crystal & symmetry & method & remark & formation energy per atom [eV per atom] & expt. \\
\hline
As2MgO6 & P-31m & HSE06 & - & -1.67 & - \\
La6IrO12 & R-3 & MACE-MPA-0+D3(BJ) (machine-learned potential) & - & -3.13 & - \\
As2GaIn5P4 & C2 & LDA & - & -0.24 & - \\
ordered BeTe0.75Se0.25 & Amm2 & LDA & doubtful: it includes the strain energy of another functional's geometry & -0.36 & - \\
ScZn2 & P6/mmm & LDA & - & -0.40 & - \\
AgInSn & Ima2 & AM05 & doubtful: it includes the strain energy of another functional's geometry & -0.04 & - \\
TiSiO4 & Cmmm & r2SCAN+rVV10 & - & -3.13 & - \\
C3Nb3Ta2Ti & R3 & MACE-MPA-0 (machine-learned potential) & - & -0.60 & - \\
BaO18Pb2V6 & C2 & vdW-DF2 & doubtful: it includes the strain energy of another functional's geometry & -2.61 & - \\
Nb2Ti2CN3 & P2/m & HSE06 & doubtful: it includes the strain energy of another functional's geometry & -1.26 & - \\
GaTeY2 & R-3m & WC & - & -1.01 & - \\
TaNbC & P31m & PBEsol & - & -0.59 & - \\
AlAs2In3Sb2 & P3m1 & r2SCAN+D4 & doubtful: it includes the strain energy of another functional's geometry & -0.27 & - \\
RuPt5Al6 & C2/m & MACE-MPA-0 (machine-learned potential) & - & -0.94 & - \\
CsH4K3O4 & P1 & RPA@r2SCAN & doubtful: it includes the strain energy of another functional's geometry & -1.42 & - \\
AlPtSr2 & R3m & AM05 & - & -0.57 & - \\
BiOsPd & F-43m & r2SCAN & - & 0.82 & - \\
Ag2GeSiSr2 & P4mm & mBEEF & - & -0.34 & - \\
geikielite (MgTiO3) & R-3 & LDA & - & -3.31 & formation enthalpy -1573 kJ/mol (geikielite, rhombohedral, 298 K) \\
TaNb2N3 & Amm2 & BLYP & doubtful: it includes the strain energy of another functional's geometry & -1.24 & - \\
CdMgSe4Zn2 & Amm2 & WC & doubtful: it includes the strain energy of another functional's geometry & -0.79 & - \\
CSiZr3 & Pm-3m & r2SCAN & - & -0.53 & - \\
Mg2Hg3Zn3Se8 & P3m1 & HSE06 & - & -0.77 & - \\
WTi2Si6 & C222 & mBEEF & - & -0.39 & - \\
Al3GaInN5 & R3m & r2SCAN & - & -1.03 & - \\
Ag3BiSe4 & C2/m & rev-vdW-DF2 & doubtful: it includes the strain energy of another functional's geometry & -0.13 & - \\
YbPt2Si2 & I4/mmm & r2SCAN+rVV10 & doubtful: it includes the strain energy of another functional's geometry & -1.02 & - \\
S2TeZn3 & P3m1 & PBEsol+D3(BJ) & - & -0.55 & - \\
AgAl6La & P4/mmm & r2SCAN-L & - & -0.27 & - \\
Ca2Mg3Pd2 & C2/m & PET-OMat-S (machine-learned potential) & - & -0.53 & - \\
CaMg2Sb2 & P-3m1 & LDA & doubtful: it includes the strain energy of another functional's geometry & -0.75 & - \\
ScY2AlN4 & I-4 & r2SCAN & - & -1.65 & - \\